Calculations on osbornite (titanium mononitride) ((110) plane strained biaxially by +1%) with r²SCAN yield an electronic density of states near the Fermi level (within about 0.2 eV) of 0.405 states/eV per atom and an average Fermi velocity of 7.310 10⁵ m/s. Calculations on ZrN (zirconium mononitride) (P6_3/mmc) with r²SCAN yield an electronic density of states near the Fermi level (within about 0.2 eV) of 0.263 states/eV per atom, a polycrystalline shear modulus in the Voigt-Reuss-Hill approximation of 151.7 GPa, a VRH Young's modulus of 380.9 GPa, an elastic constant C11 of 500.8 GPa, an elastic constant C12 of 147.3 GPa and an elastic constant C13 of 122.5 GPa. In the lab, ZrN (Fm-3m) shows a shear modulus of 160 GPa. In the lab, ZrN (fcc, Fm-3m) shows a Young's modulus of 510 GPa. Calculations on MnAl2B6 (manganese aluminum boride) (C2/m) with PBEsol yield an electronic density of states near the Fermi level (within about 0.2 eV) of 0.288 states/eV per atom and a spin polarization near the Fermi level of 21.04 %. With r²SCAN, we obtain for intermetallic Fe4Co3Pd (Cmmm) an electronic density of states near the Fermi level (within about 0.2 eV) of 0.732 states/eV per atom, a spin polarization near the Fermi level of -63.34 % and a largest atomic spin magnetic moment of 3.112 μ_B.